crystal & symmetry & case & theory & result \\
\hline
Ge3Si3N8 & Pm & -1.5% biaxial strain in the (001) plane & r²SCAN & longest Si bond length in the first coordination shell 1.760 Å; strain along the (001) plane normal 1.130 % \\
Ni$_3$Pd$_2$PtSi$_3$ & Amm2 & -1.6% equibiaxial strain in (010) & PBE & longest Si bond length in the first coordination shell 2.567 Å; strain along the (010) plane normal 2.018 % \\
Ge$_2$Si$_4$W$_3$ & Cm & 8 GPa & r²SCAN & longest Si bond length in the first coordination shell 2.674 Å; dilatation ΔV/V -3.360 % \\
FeB-type hafnium monosilicide & - & -3% equibiaxial strain in (001) & PBE & longest Si bond length in the first coordination shell 2.874 Å; strain along the (001) plane normal 1.680 % \\
IrSi$_2$Ta & Pmn2$_1$ & -3% equibiaxial strain in (001) & PBE & longest Si bond length in the first coordination shell 2.796 Å; strain along the (001) plane normal 3.265 % \\
TaSiC2 & Pm & +1% biaxial strain in the (001) plane & LDA & longest Si bond length in the first coordination shell 1.991 Å; strain along the (001) plane normal -0.821 % \\
Co$_2$GeNi$_2$Si$_3$ & Pm & -4.5% equibiaxial strain in (100) & PBEsol & longest Si bond length in the first coordination shell 2.680 Å; strain along the (100) plane normal 4.954 % \\
Pb$_3$Si$_5$ & Pmm2 & -2% equibiaxial strain in (001) & r²SCAN & longest Si bond length in the first coordination shell 2.660 Å; strain along the (001) plane normal 2.589 % \\
Ge$_2$O$_8$SiSn & P2/m & +0.5% equibiaxial strain in (001) & PBEsol & longest Si bond length in the first coordination shell 1.859 Å; strain along the (001) plane normal -0.565 % \\
Ge$_2$PdPt$_3$Si$_2$ & Pm & +1.2% equibiaxial strain in (001) & PBE & longest Si bond length in the first coordination shell 3.014 Å; strain along the (001) plane normal -1.213 % \\
GeSiO4 & C2 & -2% biaxial strain in the (001) plane & PBEsol & longest Si bond length in the first coordination shell 1.633 Å; strain along the (001) plane normal 0.497 % \\
IrSi$_4$Ti$_3$ & Pm & -2% [001] uniaxial strain & PBEsol & longest Si bond length in the first coordination shell 2.706 Å; average transverse strain 0.652 % \\
Si$_4$TiZr$_3$ & Pm & -1% [010] uniaxial strain & r²SCAN & longest Si bond length in the first coordination shell 2.963 Å; average transverse strain 0.288 % \\
ZrSiO$_4$ (zirconium orthosilicate) & Cmmm & 12 GPa & PBEsol & longest Si bond length in the first coordination shell 1.860 Å; dilatation ΔV/V -4.336 % \\
GeNi$_2$Si & Pmc2$_1$ & - & PBE & longest Si bond length in the first coordination shell 2.785 Å \\
Hg$_2$Si$_2$Sr & Imm2 & -1.2% equibiaxial strain in (001) & PBE & longest Si bond length in the first coordination shell 2.743 Å; strain along the (001) plane normal 0.763 % \\
HfNiSi2 & Pmm2 & at 20 GPa & PBEsol & longest Si bond length in the first coordination shell 2.933 Å; dilatation ΔV/V -10.63 % \\
GeSi$_2$Sn & Pmm2 & +1% equibiaxial strain in (001) & LDA & longest Si bond length in the first coordination shell 2.551 Å; strain along the (001) plane normal -0.874 % \\
GeNi$_4$Si$_3$ & Pm & +0.8% [001] uniaxial strain & PBE & longest Si bond length in the first coordination shell 2.746 Å; average transverse strain -0.264 % \\
HfSi$_6$Ta$_2$ & C222 & +0.8% equibiaxial strain in (010) & PBE & longest Si bond length in the first coordination shell 3.397 Å; strain along the (010) plane normal -0.280 % \\
Ge$_2$HfSi$_2$Zr & C2 & -1.5% [001] uniaxial strain & PBEsol & longest Si bond length in the first coordination shell 3.431 Å; average transverse strain 0.318 % \\
Si2N2O & Cmc21 & - & PBEsol & longest Si bond length in the first coordination shell 1.734 Å \\
GeN$_4$O$_2$SiTi$_2$ & P1 & -0.5% equibiaxial strain in (001) & PBEsol & longest Si bond length in the first coordination shell 1.748 Å; strain along the (001) plane normal 0.474 % \\
GeMg$_4$O$_{12}$Si$_2$Sn & P1 & - & PBEsol & longest Si bond length in the first coordination shell 1.675 Å \\